| Compound | Theory | Remark | Adatom migration barrier for hopping in the most favorable direction [eV] | Adatom–substrate atom exchange barrier [eV] |
|---|---|---|---|---|
| single Co adatom on the Ta(110) surface alloy with 25 at.% Zn in the outermost layer | r²SCAN+rVV10 | not checked against measurements; functionals disagree on its spin; the added element's arrangement is assumed | 0.841 | 0.908 |